Calculated properties

- dried non-crystalline SiO2 with strained, surface-exposed Si and an areal density of 1.4 free OH per nm², band of the O-H stretch of OH bonded to Si (one mode per cell) at the reacting site before the step O-H* + SiMe3(NMe2) → O-SiMe3* + HNMe2, in-plane cell area of 1.5 nm²: r²SCAN+rVV10 (remark: not checked against measurements; one small patch, and a learned potential made the glass) IR intensity per cell from the dynamic dipole normal to the surface 5.3 km/mol